Simulation summary

| Compound | Case | Theory | Remark | Result |
|---|---|---|---|---|
| clean Au(111) | ordered monolayer of the phosphonic acid C8H19O3P (R-PO(OH)2 → RPO3* + H2, R = octyl) | r2SCAN+rVV10 on rev-vdW-DF2 geometries | not checked against measurements; without the herringbone reconstruction; a small difference, which magnifies errors | differential reaction energy per molecule from 3.43 to 3.92 molecules/nm² (negative = favorable) 0.4 eV; differential reaction energy per molecule from 3.92 to 4.58 molecules/nm² (negative = favorable) 0.9 eV |
| gaseous BH2(NCO)⁻ | doublet, anion of: (isocyanato)borane | ωB97X-D3(BJ) | - | B–H distance (center to ligand) 1.206 Å; distance between the boron and nitrogen atoms 1.476 Å; H-B-H bond angle 124 degrees; angle between the B–H and B–N bonds 118 degrees |
| gas-phase reaction GaMe2(OCH2CF3) → GaMe2 + OCH2CF3 | - | PBE0-D3(BJ) | not checked against measurements | BDE_298 399.3 kJ mol⁻¹; reaction entropy at a temperature of 298 K and a pressure of 1 bar 184 J/(mol K) |
| a free-standing (201) film of 7 cation layers cut from antipolar orthorhombic (Pbca) HfO2 | indexed on a 10.0 × 5.2 × 5.0 Å cell, bare | LDA on r2SCAN+rVV10 geometries | not checked against measurements | specific surface energy (mean of both faces) 1.84 J/m^2; ΔE vs. bulk monoclinic (P21/c) 635.4 meV per cation; total energy of the corresponding bulk phase relative to the bulk m-phase (P21/c) 28.9 meV per cation; absolute electrostatic potential energy difference between the vacuum regions on either side of the slab 0.01 eV |